Computed values

1. FeIr3Ni2 (Cmmm): GGA-PBEsol lowest optical phonon at the zone centre (negative if imaginary) 120.3 cm⁻¹
2. Ca1 La1 Mg6 (P-6m2): PBEsol+U lowest optical phonon at the zone centre (negative if imaginary) 52.40 cm⁻¹
3. In3 Pt4 Y2 Zn1 (P-4m2): SevenNet-0 (machine-learned potential) lowest optical phonon at the zone centre (negative if imaginary) 24.58 cm⁻¹
4. Cr6 P1 Sn1 (Pm-3): GGA-PBEsol lowest optical phonon at the zone centre (negative if imaginary) 151.8 cm⁻¹